Simulation summary

compound  symmetry  method  result
Re₃Se₄Br  P2₁/c, monoclinic  r2SCAN+rVV10  density 7.97 g/cm³; energy above competing phases -33 meV/atom; cohesive energy 5.04 eV/atom
Y2SeS  R3m  DFT-r2SCAN  elongation of the equilibrium shape 1.03; flatness of the equilibrium shape 1; share of the equilibrium shape on its main form of face 45 %; mean surface energy of the equilibrium shape 0.911 J/m²; formation energy of a 5 nm particle -1.984 eV per atom; sphericity of the equilibrium shape 0.92